Within r²SCAN, CO2 (space group P42/mnm) (started as P41212) (remark: doubtful: it includes the strain energy of another functional's geometry) is found to have an energy relative to the R-3c structure of -1.28 meV/atom.